Calculated properties

amorphous In-Zn oxide (In:Zn = 1:2), O atom (bonded to 2 In and 3 Zn; 3.25 Å from the defect) at an O vacancy holding one H (charge +1; as H on metal; the missing O was bonded to 4 Zn; nearest metals Zn at 1.9 Å, Zn at 1.9 Å, Zn at 2.4 Å, Zn at 3.1 Å and Zn at 3.2 Å) by HSE06 on r²SCAN geometries (remark: such values missed their lab check; a learned potential made the glass) → ¹⁷O C_Q -2.19 MHz
a-In–Ga–Zn–O with cation ratio In:Ga:Zn = 2:1:3, O atom (bonded to 1 In, 1 Ga and 2 Zn at 1.88 to 2.19 Å), defect-free, melt-quenched sample 6 by DFT (r2SCAN) (remark: such values missed their lab check; a learned potential made the glass) → ¹⁷O C_Q -2.48 MHz, EFG tensor asymmetry 0.14
amorphous In-Zn oxide (In:Zn = 5:1), O atom (bonded to 2 In and 1 Zn; 2.81 Å from the defect) at an O vacancy holding one H (charge +1; as H on metal; the missing O was bonded to 2 In and 1 Zn; nearest metals Zn at 1.9 Å, In at 2.2 Å, In at 2.5 Å, Zn at 3.2 Å and In at 3.2 Å) by DFT (r2SCAN) (remark: such values missed their lab check; a learned potential made the glass) → ¹⁷O C_Q -3.92 MHz, EFG tensor asymmetry 0.66
amorphous Ga-Zn oxide (Ga:Zn = 2:1), O atom (bonded to 3 Ga and 1 Zn; 3.11 Å from the defect) at an O vacancy holding two H (charge +2; as one H on metal and a hydroxyl; the missing O was bonded to 2 Ga and 1 Zn; nearest metals Ga at 1.7 Å, Zn at 2.0 Å, Ga at 2.5 Å, Zn at 2.9 Å and Ga at 3.1 Å) by LAK on r²SCAN geometries (remark: such values missed their lab check; a learned potential made the glass; includes a lasting rearrangement of the glass) → ¹⁷O C_Q -1.67 MHz
amorphous ternary oxide containing gallium and zinc in a mole ratio of 5 to 1, O atom (bonded to 3 Ga; 3.66 Å from the defect) at an O vacancy (charge +2; the missing O was bonded to 3 Ga; nearest metals Ga at 2.2 Å, Ga at 2.3 Å, Ga at 2.4 Å, Ga at 2.9 Å and Ga at 3.3 Å) by DFT (r2SCAN) (remark: such values missed their lab check; a learned potential made the glass) → ¹⁷O C_Q 6.00 MHz, EFG tensor asymmetry 0.20
a-In–Ga–Zn–O with cation ratio In:Ga:Zn = 3:1:1, O atom (bonded to 1 In, 1 Ga and 1 Zn at 1.89 to 2.09 Å), defect-free, melt-quenched sample 6 by DFT (r2SCAN) (remark: such values missed their lab check; a learned potential made the glass) → ¹⁷O C_Q 4.81 MHz, EFG tensor asymmetry 0.46
amorphous In-Zn oxide (In:Zn = 2:1), O atom (bonded to 3 In; 3.62 Å from the defect) at an O vacancy (charge +2; the missing O was bonded to 3 In; nearest metals In at 1.9 Å, In at 2.2 Å, In at 2.5 Å, In at 3.0 Å and In at 3.2 Å) by LAK on r²SCAN geometries (remark: such values missed their lab check; a learned potential made the glass) → ¹⁷O C_Q 5.08 MHz
a-In–Ga–Zn–O with cation ratio In:Ga:Zn = 1:2:1, O atom (bonded to 2 Ga and 1 Zn at 1.83 to 1.98 Å), defect-free, melt-quenched sample 8 by HSE06 on r²SCAN geometries (remark: such values missed their lab check; a learned potential made the glass; the sign means little, as η is near 1) → ¹⁷O C_Q -5.63 MHz
amorphous ternary oxide containing indium and zinc in a mole ratio of 1 to 5, O atom (bonded to 4 Zn; 2.77 Å from the defect) at interstitial H (charge -1; as H on metal; nearest metals Zn at 1.6 Å, Zn at 1.7 Å, Zn at 2.4 Å, Zn at 2.5 Å and In at 3.1 Å) by LAK on r²SCAN geometries (remark: such values missed their lab check; a learned potential made the glass; usually not the lowest form at this charge) → ¹⁷O C_Q 2.49 MHz
amorphous In-Ga oxide (In:Ga = 1:2), O atom (bonded to 1 In and 2 Ga; 2.46 Å from the defect) at an O vacancy holding one H (charge +1; as H on metal; the missing O was bonded to 3 Ga; nearest metals Ga at 1.6 Å, Ga at 2.8 Å, Ga at 2.9 Å, In at 3.1 Å and Ga at 3.5 Å) by LAK on r²SCAN geometries (remark: such values missed their lab check; a learned potential made the glass) → ¹⁷O C_Q -5.91 MHz
a-In–Ga–Zn–O with cation ratio In:Ga:Zn = 3:2:1, O atom (bonded to 2 In and 1 Ga; 3.64 Å from the defect) at interstitial H (charge +1; as a hydroxyl; nearest metals Zn at 2.3 Å, In at 2.4 Å, In at 2.6 Å, In at 2.7 Å and In at 3.5 Å) by LAK on r²SCAN geometries (remark: such values missed their lab check; a learned potential made the glass) → ¹⁷O C_Q 5.40 MHz
amorphous ternary oxide containing indium and gallium in a mole ratio of 2 to 1, O atom (bonded to 2 In and 1 Ga; 2.98 Å from the defect) at an O vacancy holding one H (charge -1; as H on metal; the missing O was bonded to 2 In and 1 Ga; nearest metals Ga at 1.8 Å, In at 2.0 Å, In at 2.4 Å, In at 3.4 Å and In at 3.5 Å) by HSE06 on r²SCAN geometries (remark: such values missed their lab check; a learned potential made the glass; it may ionize in a larger cell; metals trap two of the electrons, and in HSE06 such forms are almost never as stable as charge +1; includes a lasting rearrangement of the glass) → ¹⁷O C_Q 4.07 MHz
amorphous In-Ga-Zn oxide (In:Ga:Zn = 1:4:1), O atom (neighbours Ga at 1.82 Å (which has 4 O), Ga at 1.93 Å (5 O), In at 2.22 Å (2 O); 3.57 Å from the defect) at an O vacancy holding one H (charge -1; as H on metal; the missing O was bonded to 1 In and 2 Ga; nearest metals Ga at 1.8 Å, Ga at 2.0 Å, In at 2.5 Å, Zn at 3.3 Å and Ga at 3.4 Å) by HSE06 on r²SCAN geometries (remark: such values missed their lab check; a learned potential made the glass; it may ionize in a larger cell; metals trap two of the electrons, and in HSE06 such forms are almost never as stable as charge +1) → ¹⁷O C_Q 5.18 MHz, EFG tensor asymmetry 0.66
a-In–Ga–Zn–O with cation ratio In:Ga:Zn = 2:3:1, O atom (bonded to 2 Ga and 1 Zn; 3.33 Å from the defect) at an O vacancy (charge 0; the missing O was bonded to 2 Ga and 1 Zn; nearest metals Ga at 1.5 Å, Zn at 1.8 Å, In at 2.5 Å, Ga at 3.0 Å and Zn at 3.2 Å) by HSE06 on r²SCAN geometries (remark: such values missed their lab check; a learned potential made the glass) → ¹⁷O C_Q 5.84 MHz
a-In–Ga–Zn–O with cation ratio In:Ga:Zn = 1:3:2, O atom (bonded to 2 In and 1 Zn at 2.00 to 2.04 Å), defect-free, melt-quenched sample 6 by HSE06 on r²SCAN geometries (remark: such values missed their lab check; a learned potential made the glass) → ¹⁷O C_Q 6.00 MHz
amorphous ternary oxide containing indium and gallium in a mole ratio of 1 to 5, O atom (bonded to 1 In and 2 Ga; to 3 Ga without the defect; 3.52 Å from the defect) at an O vacancy holding two H (charge +2; as one H on metal and a hydroxyl; the missing O was bonded to 3 Ga; nearest metals Ga at 1.8 Å, Ga at 2.1 Å, Ga at 2.1 Å, Ga at 3.1 Å and Ga at 3.6 Å) by LAK on r²SCAN geometries (remark: such values missed their lab check; a learned potential made the glass) → ¹⁷O C_Q -4.30 MHz